Formula & Functional & Aluminum-carbon distance in the activated complex (bond being broken) [Å] & Magnitude of the TS imaginary frequency with the slab atoms held fixed [1/cm] & Bader charge on the adsorbate in the transition state (net) [e] \\
\hline
Al(CH$_3$)$_3$Cl(ads) → Al(CH$_3$)$_2$Cl(ads) + CH$_3$(ads) on W(110) & rev-vdW-DF2 & 2.90 & 129 & -0.83 \\